DFT results

Crystal & Functional & Remark & Energy change of the surface reaction, each species adsorbed on its own [eV] \\
\hline
decomposition CHCHCC* → C2H2* + C2* on CuAl(001) in its η2 phase (Al/Cu-terminated, axes b < c < a) & r²SCAN+rVV10//rev-vdW-DF2 & not checked against measurements & 0.34 \\